crystal, system, theory, remark, result
In-Ga-O in the amorphous phase (In:Ga at. ratio 1:5), "In atom (bonded to 6 O; 3.68 Å from the defect) at an O vacancy holding one H (charge +1; as H on metal; the missing O was bonded to 3 Ga; nearest metals Ga at 2.0 Å, Ga at 2.1 Å, Ga at 2.2 Å, In at 3.5 Å and In at 3.7 Å)", HSE06 on r2SCAN geometries, "such values missed their lab check, which had only other elements; a learned potential made the glass", quadrupole coupling C_Q of ¹¹⁵In -229 MHz
"SiMe4 adsorbed on GaN(0001), with NH2 on three in four of the top Ga atoms and NH3 on the rest", "non-dissociative adsorption, θ = 0.95 nm⁻²", RPBE-D3//r2SCAN+rVV10, not checked against measurements; the slab has an unscreened polarization field, adsorption energy (negative if bound) -0.37 eV